Computed values

Zr-Zn-In-Al compound ZrZnInAl (space group Pmmm, no. 47)
functional: HSE12s
volume per atom: 18.5 Å³ per atom

sodium nickel oxide (Na2NiO2) (space group R-3m, no. 166)
functional: PBEsol+DMFT
highest long-lived on-site d-electron moment in the paramagnetic (PM) phase: 1.783 μ_B
maximum instantaneous local moment of a d shell: 1.850 μ_B
quasiparticle mass enhancement: 2.785